DFT results

A pair made of beryllium replacing gallium and iron replacing gallium in alpha-gallium nitride (charge 0, spin 3, about C1 symmetry, nucleus: Ga with 4 N at 1.93 to 1.95 Å, 4.5 Å from the atom with the most spin) was studied in DD-PBE0 on HSE06 geometries (remark: a state with opposed spins is lower; not HSE06's ground state), where its ⁶⁹Ga quadrupole coupling constant equals 14.0 MHz and its site spin magnetisation (Voronoi-cell integration) equals -0.005 electrons. A pair made of beryllium replacing gallium and tin replacing gallium in monoclinic gallium oxide (charge +1, spin 1/2, on the Ga site with 4 O at a mean 1.84 Å and the Ga site with 6 O at a mean 2.00 Å, about Cs symmetry, nucleus: Ga with 6 O at 1.94 to 2.09 Å, 4.18 Å from the atom with the most spin, mean of 2 alike) was studied in r2SCAN on HSE06 geometries, where its ⁶⁹Ga quadrupole coupling constant equals 9.38 MHz and its site spin magnetisation (Voronoi-cell integration) equals 0.000 electrons.